HSE06-D3(BJ)//r²SCAN+rVV10 gives the reaction [C4H4N]* + HfCp(NMe2)3 → NMe2* + [C4H4N]Hf(C5H5)(NMe2)2 (HfCp(NMe2)3 = (cyclopentadienyl)tris(dimethylamido)hafnium) at a full inhibitor layer of pyrrole (bound by pyrrole + OH* → C4H4N* + H2O; 3.3 per nm²) on non-crystalline HfO$_{2}$ with 6.7 surface OH groups per square nanometer (surface cell area 1.19 nm²) (remark: not checked against measurements; an unconfirmed saddle; one patch of a glass that a learned potential made) a transition-state energy (relative to the separated reactants) of 0.19 eV and an activation barrier (from the adsorbed state) of 1.30 eV.
LAK on r²SCAN geometries predicts that an O atom (bonded to 3 In and 1 Zn at 1.99 to 2.25 Å) in InGaZnO$_{4}$ (amorphous, quench rate = 3 K/ps) (quenched, defect-free, sample ID 4) (remark: such values missed their lab check; a learned potential made the glass; the sign means little, as η is near 1) has a quadrupole coupling C_Q of ¹⁷O of -2.06 MHz.
PBEsol ΔSCF on r²SCAN+rVV10 geometries gives a C atom (bonded to O and 2 C, and to Ru of the surface; C-O 1.42 Å, C-C 1.44 to 1.50 Å, C-surface Ru 2.11 Å) of intact adsorbed hexafluoroacetylacetone (enol) on uncovered (0001) face of ruthenium (surface coverage 0.99 nm⁻²) (remark: its lab check passed, but had no case like this) a core-level C 1s binding energy (from the Fermi level, calibrated to one measured line) of 285.96 eV.
rev-vdW-DF2 gives an ordered monolayer of the thiol C11H24S (R-SH → RS* + ½ H2, R = undecyl) on clean Co(0001) single-crystal surface (4.76 molecules/nm², 1 per cell) a number of gauche bonds in the tails of 0 per cell, a mean number of bonds to the surface of 3 per molecule and a mean bond length from the molecule's S to the surface's Co of 2.26 Å.
PBEsol ΔSCF on r²SCAN+rVV10 geometries predicts that a surface Ir atom (bonded to 9 Ir, and to S of the adsorbate; 0.1 Å above the adsorbate-free surface's top heavy atom; one of 2 alike) beside reacted SOCl2 (split into OS (on Ir) and 2 × Cl (on Ir)) on uncovered (111) face of iridium (surface coverage 0.98 nm⁻²) (remark: other products may be lower) has a core-level Ir 4f7/2 binding energy (from the Fermi level, calibrated to one measured line) of 60.52 eV and a core-level Ir 4f7/2 binding-energy shift (relative to the substrate's own line) of -0.29 eV.
ωB97M-V//r²SCAN+rVV10 predicts that Ru(EtCp)2 adsorbed on fluorinated α-Al2O3(0001), with 15.3 bridging F per nm² (associative (non-dissociative) adsorption at 0.73 nm⁻²) (remark: not checked against measurements) has an adsorption energy (negative if bound) of -0.68 eV.
PBEsol ΔSCF on r²SCAN+rVV10 geometries predicts that a Mo atom (bonded to O and 4 Cl, and to O of the surface) of intact adsorbed MoOCl4 on non-crystalline SiO$_{2}$ carrying 4.1 OH per nm² of surface (surface coverage 0.69 nm⁻²) (remark: its lab check passed, but had no case like this; one small patch, and a learned potential made the glass; the surface is metastable, as it has a lower form; its calibration, in a metal, may not carry over; less sure, as electrons probably drifted into a level that the hole pulls down; functionals disagree widely; less sure for a transition metal in a compound) has a core-level Mo 3d5/2 binding energy (from the vacuum level of the adsorbate-free surface, calibrated to one measured line) of 238.58 eV.
r2SCAN predicts that the (212) TB in C11b MoSi$_{2}$ has a radius of the largest interstitial hole, to the nearest nucleus of 2.10 Å.
PBEsol predicts that the band of the bend of NH bonded to two Si (the higher in wavenumber of 2 such; one mode per cell) at the reacting site before the step N-H* + SiMe2(NMe2)2 → N-SiMe2(NMe2)* + HNMe2 on (0001) face of beta-Si$_{3}$N$_{4}$ carrying 6.0 NH$_{2}$ sites and 6.0 NH sites per nm² (1.5 nm² surface cell) (remark: such values missed their lab check in r2SCAN+rVV10) has a harmonic wavenumber of 1186 cm-1.
optB86b-vdW gives a WS$_{2}$/CuInP$_{2}$S$_{6}$ heterostructure (monolayer on polar monolayer) (2×2/1×1 stacking, polar layer strained to match, polarization pointing toward WS$_{2}$ on its Cu side) (remark: not checked against measurements) a valence band offset (WS2's edge minus the polar layer's) of 0.252 eV, a valence band edge of WS2 relative to the vacuum below the polar layer of -6.306 eV, a conduction band offset (WS2's edge minus the polar layer's) of 0.783 eV and a conduction band edge of WS2 relative to the vacuum below the polar layer of -4.410 eV.
r²SCAN + defect scattering theory predicts that phosphorus displaced off-center from the scandium lattice site in cubic scandium trialuminide (Al$_{3}$Sc) [Pm-3m, No. 221] (remark: not checked against measurements) has a residual resistivity in the dilute limit of 15.9 μΩ cm per at.%.
rev-vdW-DF2 gives the reaction CH3N* → CH2N* + H* on Cu(111) a C-H distance in the transition state (breaking bond) of 1.56 Å, a magnitude of the transition state's imaginary frequency (rigid slab) of 1048 cm-1, a net Bader charge on the adsorbate in the transition state of -0.71 e and a zero-point correction to the forward barrier of -0.17 eV.
HSE06 predicts that Ta$_{i}$ in 3C-carborundum (remark: a lower state may be missing; spin-orbit coupling matters here, and is left out; less sure for a partly filled d or f shell; an unsure finite-size correction; a charge may not be stable; this method missed its lab check) has a transition level above valence band (+5/+4) of 0.36 eV and a transition level below conduction band (+5/+4) of 1.87 eV.
r2SCAN predicts that an In atom (bonded to 5 O; to 6 O without the defect; 3.17 Å from the defect) at an O vacancy holding one H (charge +1; as H on metal; the missing O was bonded to 3 In and 1 Zn; nearest metals Zn at 2.1 Å, In at 2.1 Å, In at 2.6 Å, In at 3.1 Å and In at 3.2 Å) in a-In-Zn-O (cation ratio In:Zn = 1:2) (remark: such values missed their lab check, which had only other elements; a learned potential made the glass) has a quadrupole coupling C_Q of ¹¹⁵In of 264 MHz and a field-gradient asymmetry η of 0.65.
PBEsol on rescaled r²SCAN geometries gives a freestanding 1.97-nm-diameter nanowire oriented along the [110] direction of cubic nickel disilicide (NiSi$_{2}$) [Fm-3m, No. 225] (89 atoms/cell, cell formula Ni$_{30}$Si$_{59}$) a density of states at the Fermi level of 0.261 states/(eV atom).
scalar-relativistic r²SCAN gives the copper–germanium neutral-atom pair in isolation (lowest-lying state found, taken as positive with the positive pole at Ge) a dipole moment (0.25 Å apart) of -1.10 D, a dipole moment (0.3 Å apart) of 0.27 D, a dipole moment (0.35 Å apart) of 0.01 D, a dipole moment (0.4 Å apart) of 0.08 D, a dipole moment (0.45 Å apart) of 0.89 D and a dipole moment (0.5 Å apart) of 2.33 D.